Q: What does ωB97M-V//ωB97X-D3(BJ) give for the reaction WCl5(OH2)⁺(g) → WCl5⁺(g) + H2O(g) (remark: not checked against measurements; far from the other functionals; a structure keeps a stray imaginary mode)?
A: The fragmentation energy at 0 K is 1.04 eV.